When an O atom (neighbours Ga at 1.79 Å (which has 4 O), Ga at 1.88 Å (4 O), Ga at 1.98 Å (3 O); 3.05 Å from the defect) at an O vacancy holding one H (charge -1; as H on metal; the missing O was bonded to 3 Ga; nearest metals Ga at 1.5 Å, Ga at 1.7 Å, Ga at 2.1 Å, Zn at 3.6 Å and Ga at 3.6 Å) in a-Ga-Zn-O (cation ratio Ga:Zn = 2:1) is calculated with HSE06 ΔSCF on r²SCAN geometries (remark: not checked against measurements; a learned potential made the glass; metals trap two of the electrons; without the cell's charged background, about 0.2 eV higher per unit of positive charge), the ΔE$_{B}$(O 1s) with respect to the pristine-film O average is -0.15 eV.
When an O atom (neighbours Zn at 1.98 Å (which has 4 O), In at 2.11 Å (5 O), In at 2.24 Å (5 O), In at 2.26 Å (5 O); 2.55 Å from the defect) at an O vacancy holding one H (charge -1; as H on metal; the missing O was bonded to 1 In, 1 Ga and 2 Zn; nearest metals Ga at 1.8 Å, Zn at 2.1 Å, In at 2.4 Å, Zn at 2.7 Å and Ga at 3.2 Å) in amorphous In-Ga-Zn-O (In:Ga:Zn = 3:2:1) is calculated with r²SCAN ΔSCF (remark: not checked against measurements; a learned potential made the glass; it may ionize in a larger cell; metals trap two of the electrons, and in HSE06 such forms are almost never as stable as charge +1; without the cell's charged background, about 0.2 eV higher per unit of positive charge), the ΔE$_{B}$(O 1s) with respect to the pristine-film O average is 0.03 eV.
When an O atom (in C9H21O3Ti; bonded to C and Ti; one of 2 alike) of the adsorbed product of the step O-H* + Ti(OiPr)4 → O-Ti(OiPr)3* + iPrOH on hydroxylated wurtzite ZnO(0001), with 5.6 bridging OH per nm² (coverage 0.92 per nm²) is calculated with r²SCAN ΔSCF on r²SCAN+rVV10 geometries (remark: not checked against measurements; the slab has an unscreened polarization field; the product may have lower forms), the O 1s core-level shift (CLS) vs. O bonded to C and Ti in gas-phase Ti(OiPr)4 is -3.01 eV, the initial-state part of the O 1s shift (relative to O bonded to C and Ti in gaseous Ti(OiPr)4) is -2.17 eV and the final-state (screening) part of the O 1s shift (relative to O bonded to C and Ti in gaseous Ti(OiPr)4) is -0.84 eV.
When an O atom (bonded to 3 Al at 1.81 to 1.97 Å; 1.6 Å from the defect's centre; 3.4 Å into the amorphous Al2O3 from the interface at the N face (000-1) of GaN) at interstitial H (charge +1; 2.1 Å into the amorphous Al2O3 from the interface at the N face (000-1) of GaN) in a stack of Al$_{2}$O$_{3}$ on (0001) GaN is calculated with PBEsol ΔSCF on HSE06 geometries (remark: atoms' shifts narrowly missed their lab check; one small model of the interface; the glass has partly ordered; includes a wider rearrangement of the stack), the O 1s core-level shift with respect to the mean binding energy in the interior of a-Al$_{2}$O$_{3}$ without the defect is 0.73 eV, the initial-state component of the O 1s binding-energy shift, referenced to the average peak position inside the pristine a-Al$_{2}$O$_{3}$ is 0.91 eV and the core-hole screening part of the oxygen 1s XPS peak shift from the mean position inside the defect-free amorphous Al$_{2}$O$_{3}$ layer is -0.18 eV.
We ran r²SCAN ΔSCF on an O atom (of a hydroxyl; neighbours Zn at 1.96 Å (which has 4 O), Zn at 1.97 Å (4 O), In at 2.46 Å (5 O); H at 0.973 Å; 0.97 Å from the defect) at interstitial H (charge -1; as a hydroxyl; nearest metals Zn at 2.3 Å, Zn at 2.4 Å, Zn at 2.7 Å, In at 2.7 Å and In at 3.0 Å) in a-In-Zn-O (cation ratio In:Zn = 2:1) (remark: a learned potential made the glass; it may ionize in a larger cell; metals trap two of the electrons, and in HSE06 such forms are almost never as stable as charge +1; without the cell's charged background, about 0.2 eV higher per unit of positive charge) and found that its ΔE$_{B}$(O 1s) with respect to the pristine-film O average is 1.83 eV.
We ran r²SCAN ΔSCF on HSE06 geometries on an O atom (bonded to 2 Si at 1.62 Å with an angle of 148°; 2.4 Å from the defect's centre; 5.5 Å into the amorphous SiO2 from the other interface) at an O vacancy (charge 0; 4.5 Å into the amorphous SiO2 from the interface) in a stack of SiO$_{2}$ on strained Si$_{0.5}$Ge$_{0.5}$(001) lattice-matched in plane to Si (remark: atoms' shifts narrowly missed their lab check; one small model of the interface; the alloy is an ordered stand-in) and found that its O 1s core-level shift with respect to the mean binding energy in the interior of a-SiO$_{2}$ without the defect is -0.21 eV.
When an O atom (neighbours Ga at 1.88 Å (which has 4 O), In at 2.04 Å (4 O), In at 2.18 Å (5 O); 2.31 Å from the defect) at an O vacancy holding one H (charge +1; as H on metal; the missing O was bonded to 3 In and 1 Ga; nearest metals In at 2.0 Å, In at 2.1 Å, Ga at 2.4 Å, In at 2.6 Å and In at 3.8 Å) in a-In-Ga-O (cation ratio In:Ga = 1:1) is calculated with r²SCAN ΔSCF (remark: not checked against measurements; a learned potential made the glass; without the cell's charged background, about 0.2 eV higher per unit of positive charge), the ΔE$_{B}$(O 1s) with respect to the pristine-film O average is 0.27 eV.
We ran r²SCAN ΔSCF on r²SCAN+rVV10 geometries on an O atom (in C5H9O2; bonded to H and C; donating an H bond to O) of reacted acetylacetone (enol) (turned into C5H9O2 (with H from the slab, on Si)) on α-cristobalite SiO$_{2}$(101) with 4.9 Si-H groups per nm² (coverage 0.61 per nm²) (remark: not checked against measurements; other products may be lower) and found that its O 1s XPS chemical shift vs. O bonded to H and C in gaseous acetylacetone is -0.62 eV, its initial-state part of the O 1s shift (relative to O bonded to H and C in gaseous Hacac) is -0.20 eV and its final-state (screening) part of the O 1s shift (relative to O bonded to H and C in gaseous Hacac) is -0.42 eV.